First-principles data

Compound, Symmetry, System, Theory, Ionization potential [eV]
LiPN2, I-42d, "(001) surface, ending in half a plane of N over LiP, from the bulk band edges", DFT-r2SCAN, 6.63